{"formula": "BaGa2O4", "sg": "Cc", "case": "holes", "xc": "r2SCAN with spin–orbit coupling", "remark": "The holes are so heavy that they may hop rather than move in bands, which the calculation assumes", "Seebeck coefficient at 600 K (doping 1e+18 per cm³) [μV/K]": 815, "Seebeck coefficient at 600 K (doping 1e+19 per cm³) [μV/K]": 616, "Seebeck coefficient at 600 K (doping 1e+20 per cm³) [μV/K]": 418, "Seebeck coefficient at 600 K (doping 1e+21 per cm³) [μV/K]": 221}
{"formula": "double perovskite Na2LiAlH6", "case": "holes", "xc": "HSE06 with spin–orbit coupling", "Seebeck coefficient at 600 K (doping 1e+18 per cm³) [μV/K]": 646, "Seebeck coefficient at 600 K (doping 1e+19 per cm³) [μV/K]": 449, "Seebeck coefficient at 600 K (doping 1e+20 per cm³) [μV/K]": 256, "Seebeck coefficient at 600 K (doping 1e+21 per cm³) [μV/K]": 97}
{"formula": "NiRhAs", "sg": "P4/nmm", "case": "holes", "xc": "HSE06 with spin–orbit coupling", "Seebeck coefficient at 600 K (doping 1e+18 per cm³) [μV/K]": -11, "Seebeck coefficient at 600 K (doping 1e+19 per cm³) [μV/K]": -11, "Seebeck coefficient at 600 K (doping 1e+20 per cm³) [μV/K]": -11, "Seebeck coefficient at 600 K (doping 1e+21 per cm³) [μV/K]": -12}
{"formula": "AgZnInSe3", "sg": "Cm, monoclinic", "case": "holes", "xc": "HSE06 with spin–orbit coupling", "Seebeck coefficient at 600 K (doping 1e+18 per cm³) [μV/K]": 622, "Seebeck coefficient at 600 K (doping 1e+19 per cm³) [μV/K]": 424, "Seebeck coefficient at 600 K (doping 1e+20 per cm³) [μV/K]": 227, "Seebeck coefficient at 600 K (doping 1e+21 per cm³) [μV/K]": 59}
{"formula": "CdZnSeS", "sg": "P3m1, trigonal", "case": "holes", "xc": "HSE06 with spin–orbit coupling", "Seebeck coefficient at 600 K (doping 1e+18 per cm³) [μV/K]": 599, "Seebeck coefficient at 600 K (doping 1e+19 per cm³) [μV/K]": 404, "Seebeck coefficient at 600 K (doping 1e+20 per cm³) [μV/K]": 225, "Seebeck coefficient at 600 K (doping 1e+21 per cm³) [μV/K]": 94}
{"formula": "CdBeTe2", "sg": "Cm, monoclinic", "case": "electron carriers", "xc": "HSE06 with spin–orbit coupling", "Seebeck coefficient at 600 K (doping 1e+18 per cm³) [μV/K]": -595, "Seebeck coefficient at 600 K (doping 1e+19 per cm³) [μV/K]": -403, "Seebeck coefficient at 600 K (doping 1e+20 per cm³) [μV/K]": -234, "Seebeck coefficient at 600 K (doping 1e+21 per cm³) [μV/K]": -97}
{"formula": "AgHfVO5", "sg": "C2/c, monoclinic", "case": "electron carriers", "xc": "r2SCAN with spin–orbit coupling", "Seebeck coefficient at 600 K (doping 1e+18 per cm³) [μV/K]": -696, "Seebeck coefficient at 600 K (doping 1e+19 per cm³) [μV/K]": -499, "Seebeck coefficient at 600 K (doping 1e+20 per cm³) [μV/K]": -305, "Seebeck coefficient at 600 K (doping 1e+21 per cm³) [μV/K]": -135}
{"formula": "MgHgCd2S4", "sg": "I-42m, tetragonal", "case": "electron carriers", "xc": "r2SCAN with spin–orbit coupling", "Seebeck coefficient at 600 K (doping 1e+18 per cm³) [μV/K]": -373, "Seebeck coefficient at 600 K (doping 1e+19 per cm³) [μV/K]": -187, "Seebeck coefficient at 600 K (doping 1e+20 per cm³) [μV/K]": -61}
{"formula": "InGaAlSb3", "sg": "Imm2", "case": "holes", "xc": "r2SCAN with spin–orbit coupling", "remark": "The undoped crystal's own electrons and holes change the coefficient by 10 μV/K or more up to 10¹⁸ per cm³ at 600 K and up to 10¹⁹ at 900 K, and the second set's often at heavier doping and lower temperature too. Those values, of which some even have their sign reversed, hang on the gap, and on giving electrons and holes the same relaxation time. r2SCAN usually makes a gap too narrow. HSE06 gives these bands a gap of 0.72 eV", "Seebeck coefficient at 600 K (doping 1e+18 per cm³) [μV/K]": 471, "Seebeck coefficient at 600 K (doping 1e+19 per cm³) [μV/K]": 305, "Seebeck coefficient at 600 K (doping 1e+20 per cm³) [μV/K]": 142}
{"formula": "K3B6O10Cl", "sg": "R3m, rhombohedral", "case": "holes", "xc": "r2SCAN with spin–orbit coupling", "remark": "The holes are so heavy that they may hop rather than move in bands, which the calculation assumes", "Seebeck coefficient at 600 K (doping 1e+18 per cm³) [μV/K]": 858, "Seebeck coefficient at 600 K (doping 1e+19 per cm³) [μV/K]": 660, "Seebeck coefficient at 600 K (doping 1e+20 per cm³) [μV/K]": 462, "Seebeck coefficient at 600 K (doping 1e+21 per cm³) [μV/K]": 266}
{"formula": "CdZnGe2As4", "sg": "I-4, tetragonal", "case": "holes", "xc": "HSE06 with spin–orbit coupling", "Seebeck coefficient at 600 K (doping 1e+18 per cm³) [μV/K]": 544, "Seebeck coefficient at 600 K (doping 1e+19 per cm³) [μV/K]": 351, "Seebeck coefficient at 600 K (doping 1e+20 per cm³) [μV/K]": 181, "Seebeck coefficient at 600 K (doping 1e+21 per cm³) [μV/K]": 77}
{"formula": "SrWO4", "sg": "P4/nbm", "case": "electrons", "xc": "r2SCAN with spin–orbit coupling", "Seebeck coefficient at 600 K (doping 1e+18 per cm³) [μV/K]": -639, "Seebeck coefficient at 600 K (doping 1e+19 per cm³) [μV/K]": -441, "Seebeck coefficient at 600 K (doping 1e+20 per cm³) [μV/K]": -250, "Seebeck coefficient at 600 K (doping 1e+21 per cm³) [μV/K]": -103}
{"formula": "BiTaO4", "sg": "I41/a, tetragonal", "case": "electron carriers", "xc": "HSE06 with spin–orbit coupling", "Seebeck coefficient at 600 K (doping 1e+18 per cm³) [μV/K]": -810, "Seebeck coefficient at 600 K (doping 1e+19 per cm³) [μV/K]": -611, "Seebeck coefficient at 600 K (doping 1e+20 per cm³) [μV/K]": -413, "Seebeck coefficient at 600 K (doping 1e+21 per cm³) [μV/K]": -217}
{"formula": "AgCuHgSiSe4", "sg": "I-4, tetragonal", "case": "electron carriers", "xc": "HSE06 with spin–orbit coupling", "Seebeck coefficient at 600 K (doping 1e+18 per cm³) [μV/K]": -310, "Seebeck coefficient at 600 K (doping 1e+19 per cm³) [μV/K]": -138, "Seebeck coefficient at 600 K (doping 1e+20 per cm³) [μV/K]": -69}
{"formula": "Si2BP", "sg": "I-42d", "case": "electrons", "xc": "HSE06 with spin–orbit coupling", "Seebeck coefficient at 600 K (doping 1e+18 per cm³) [μV/K]": -552, "Seebeck coefficient at 600 K (doping 1e+19 per cm³) [μV/K]": -356, "Seebeck coefficient at 600 K (doping 1e+20 per cm³) [μV/K]": -175, "Seebeck coefficient at 600 K (doping 1e+21 per cm³) [μV/K]": -52}
{"formula": "CdBr2", "sg": "P63mc", "case": "holes", "xc": "r2SCAN with spin–orbit coupling", "Seebeck coefficient at 600 K (doping 1e+18 per cm³) [μV/K]": 782, "Seebeck coefficient at 600 K (doping 1e+19 per cm³) [μV/K]": 584, "Seebeck coefficient at 600 K (doping 1e+20 per cm³) [μV/K]": 386, "Seebeck coefficient at 600 K (doping 1e+21 per cm³) [μV/K]": 196}
{"formula": "Sr2InAlS5", "sg": "Cmc21, orthorhombic", "case": "holes", "xc": "HSE06 with spin–orbit coupling", "Seebeck coefficient at 600 K (doping 1e+18 per cm³) [μV/K]": 769, "Seebeck coefficient at 600 K (doping 1e+19 per cm³) [μV/K]": 571, "Seebeck coefficient at 600 K (doping 1e+20 per cm³) [μV/K]": 374, "Seebeck coefficient at 600 K (doping 1e+21 per cm³) [μV/K]": 185}
{"formula": "cubic double perovskite Sr2MgTeO6", "case": "holes", "xc": "r2SCAN with spin–orbit coupling", "Seebeck coefficient at 600 K (doping 1e+18 per cm³) [μV/K]": 802, "Seebeck coefficient at 600 K (doping 1e+19 per cm³) [μV/K]": 604, "Seebeck coefficient at 600 K (doping 1e+20 per cm³) [μV/K]": 406, "Seebeck coefficient at 600 K (doping 1e+21 per cm³) [μV/K]": 212}
{"formula": "Sr3GeN3", "sg": "R-3", "case": "electrons", "xc": "r2SCAN with spin–orbit coupling", "remark": "The undoped crystal's own electrons and holes change the coefficient by 10 μV/K or more up to 10¹⁹ per cm³ at 600 K and up to 10²⁰ at 900 K, and the second set's often at heavier doping and lower temperature too. Those values hang on the gap, and on giving electrons and holes the same relaxation time. r2SCAN usually makes a gap too narrow. HSE06 gives these bands a gap of 0.79 eV", "Seebeck coefficient at 600 K (doping 1e+18 per cm³) [μV/K]": -127, "Seebeck coefficient at 600 K (doping 1e+19 per cm³) [μV/K]": -341, "Seebeck coefficient at 600 K (doping 1e+20 per cm³) [μV/K]": -193, "Seebeck coefficient at 600 K (doping 1e+21 per cm³) [μV/K]": -55}
{"formula": "VBO4", "sg": "I-4, tetragonal", "case": "electron carriers", "xc": "r2SCAN with spin–orbit coupling", "remark": "The electrons are so heavy that they may hop rather than move in bands, which the calculation assumes", "Seebeck coefficient at 600 K (doping 1e+18 per cm³) [μV/K]": -848, "Seebeck coefficient at 600 K (doping 1e+19 per cm³) [μV/K]": -649, "Seebeck coefficient at 600 K (doping 1e+20 per cm³) [μV/K]": -451, "Seebeck coefficient at 600 K (doping 1e+21 per cm³) [μV/K]": -255}
{"formula": "orthorhombic KCaF3", "sg": "Pnma, orthorhombic", "case": "holes", "xc": "r2SCAN with spin–orbit coupling", "remark": "The holes are so heavy that they may hop rather than move in bands, which the calculation assumes", "Seebeck coefficient at 600 K (doping 1e+18 per cm³) [μV/K]": 942, "Seebeck coefficient at 600 K (doping 1e+19 per cm³) [μV/K]": 744, "Seebeck coefficient at 600 K (doping 1e+20 per cm³) [μV/K]": 546, "Seebeck coefficient at 600 K (doping 1e+21 per cm³) [μV/K]": 348}
{"formula": "Cu3NbSe3S", "sg": "R3m, rhombohedral", "case": "electron carriers", "xc": "r2SCAN with spin–orbit coupling", "Seebeck coefficient at 600 K (doping 1e+18 per cm³) [μV/K]": -699, "Seebeck coefficient at 600 K (doping 1e+19 per cm³) [μV/K]": -500, "Seebeck coefficient at 600 K (doping 1e+20 per cm³) [μV/K]": -304, "Seebeck coefficient at 600 K (doping 1e+21 per cm³) [μV/K]": -122}
{"formula": "CuIn2AsS2", "sg": "I-4m2, tetragonal", "case": "electron carriers", "xc": "HSE06 with spin–orbit coupling", "Seebeck coefficient at 600 K (doping 1e+18 per cm³) [μV/K]": -286, "Seebeck coefficient at 600 K (doping 1e+19 per cm³) [μV/K]": -121}
{"formula": "Mg3CdSe4", "sg": "P-43m, cubic", "case": "electron carriers", "xc": "HSE06 with spin–orbit coupling", "Seebeck coefficient at 600 K (doping 1e+18 per cm³) [μV/K]": -372, "Seebeck coefficient at 600 K (doping 1e+19 per cm³) [μV/K]": -185, "Seebeck coefficient at 600 K (doping 1e+20 per cm³) [μV/K]": -58}
{"formula": "KPF6", "sg": "R-3", "case": "electrons", "xc": "r2SCAN with spin–orbit coupling", "Seebeck coefficient at 600 K (doping 1e+18 per cm³) [μV/K]": -519, "Seebeck coefficient at 600 K (doping 1e+19 per cm³) [μV/K]": -323, "Seebeck coefficient at 600 K (doping 1e+20 per cm³) [μV/K]": -143}
{"formula": "CdAlSbS", "sg": "R3m, rhombohedral", "case": "electron carriers", "xc": "r2SCAN with spin–orbit coupling", "remark": "The undoped crystal's own electrons and holes change the coefficient by 10 μV/K or more up to 10¹⁸ per cm³ at 900 K, and the second set's often at heavier doping and lower temperature too. Those values hang on the gap, and on giving electrons and holes the same relaxation time. r2SCAN usually makes a gap too narrow. HSE06 gives these bands a gap of 0.83 eV", "Seebeck coefficient at 600 K (doping 1e+18 per cm³) [μV/K]": -359, "Seebeck coefficient at 600 K (doping 1e+19 per cm³) [μV/K]": -182, "Seebeck coefficient at 600 K (doping 1e+20 per cm³) [μV/K]": -61}
{"formula": "Sr2AlO3F", "sg": "P4/nmm", "case": "holes", "xc": "HSE06 with spin–orbit coupling", "Seebeck coefficient at 600 K (doping 1e+18 per cm³) [μV/K]": 652, "Seebeck coefficient at 600 K (doping 1e+19 per cm³) [μV/K]": 453, "Seebeck coefficient at 600 K (doping 1e+20 per cm³) [μV/K]": 255, "Seebeck coefficient at 600 K (doping 1e+21 per cm³) [μV/K]": 73}
{"formula": "monoclinic Cu2GeS3", "sg": "Cc, monoclinic", "case": "electron carriers", "xc": "HSE06 with spin–orbit coupling", "Seebeck coefficient at 600 K (doping 1e+18 per cm³) [μV/K]": -410, "Seebeck coefficient at 600 K (doping 1e+19 per cm³) [μV/K]": -228, "Seebeck coefficient at 600 K (doping 1e+20 per cm³) [μV/K]": -134, "Seebeck coefficient at 600 K (doping 1e+21 per cm³) [μV/K]": -71}
{"formula": "catangasite (Ca3Ga3TaSi2O14)", "case": "electron carriers", "xc": "HSE06 with spin–orbit coupling", "Seebeck coefficient at 600 K (doping 1e+18 per cm³) [μV/K]": -585, "Seebeck coefficient at 600 K (doping 1e+19 per cm³) [μV/K]": -388, "Seebeck coefficient at 600 K (doping 1e+20 per cm³) [μV/K]": -206, "Seebeck coefficient at 600 K (doping 1e+21 per cm³) [μV/K]": -71}
{"formula": "Cu2HgSiTe3Se", "sg": "Cm, monoclinic", "case": "electron carriers", "xc": "HSE06 with spin–orbit coupling", "Seebeck coefficient at 600 K (doping 1e+18 per cm³) [μV/K]": -385, "Seebeck coefficient at 600 K (doping 1e+19 per cm³) [μV/K]": -206, "Seebeck coefficient at 600 K (doping 1e+20 per cm³) [μV/K]": -85}
{"formula": "AuO", "sg": "C2/c, monoclinic", "case": "holes", "xc": "HSE06 with spin–orbit coupling", "Seebeck coefficient at 600 K (doping 1e+18 per cm³) [μV/K]": 36, "Seebeck coefficient at 600 K (doping 1e+19 per cm³) [μV/K]": 47, "Seebeck coefficient at 600 K (doping 1e+20 per cm³) [μV/K]": 123, "Seebeck coefficient at 600 K (doping 1e+21 per cm³) [μV/K]": 72}
{"formula": "Sr2(NO3)(OH)3", "sg": "P-62m, hexagonal", "case": "electron carriers", "xc": "HSE06 with spin–orbit coupling", "Seebeck coefficient at 600 K (doping 1e+18 per cm³) [μV/K]": -705, "Seebeck coefficient at 600 K (doping 1e+19 per cm³) [μV/K]": -507, "Seebeck coefficient at 600 K (doping 1e+20 per cm³) [μV/K]": -311, "Seebeck coefficient at 600 K (doping 1e+21 per cm³) [μV/K]": -132}